[harmonic transition-state theory on RPBE//rev-vdW-DF2] Ir(CH₂CHCH₂)₂* + O* -> Ir(CH₂CHCH₂)* + CH₂CH(CH₂)O* on Ir (111) (remark: the saddle is only one stage's, and another may be higher; a lower path, on which other bonds change too, may exist; the barrier may be far too high, as the path may not begin at the reactant's lowest pose; DFT didn't follow the whole path): common logarithm of the rate constant of the forward reaction in s⁻¹ per site, at 200 °C and unit coverages = -4.2, common logarithm of the rate constant of the forward reaction in s⁻¹ per site, at 300 °C and unit coverages = -1.1, common logarithm of the rate constant of the forward reaction in s⁻¹ per site, at 400 °C and unit coverages = 1.1, log10(k_rev/s⁻¹) at 300 °C, per site at unit coverages = -2.1
[harmonic transition-state theory on rev-vdW-DF2] reaction Rh(MeCp)(chd)* → Rh(chd)* + (MeCp)* on Rh(111) precovered with 10.2 H per nm², 1.57 nm² cell, chd: 1,3-cyclohexadiene (remark: this method missed its lab check on clean surfaces' barriers; the path may rise further; only an estimate, as no saddle converged; may be too fast, as any rise to the separated fragments isn't counted): 200 °C forward rate constant, log10(k/s⁻¹) = 6.6, 300 °C forward rate constant, log10(k/s⁻¹) = 7.4, 400 °C forward rate constant, log10(k/s⁻¹) = 8.1